DFT results

Ti2Ta2Nb2C3 (C2/m), +1.5% uniaxial strain along [100], other dimensions held / SevenNet-0 (machine-learned potential) / strain energy: 2.571 meV atom⁻¹ / uniaxial stress σ (positive in tension): 3.855 GPa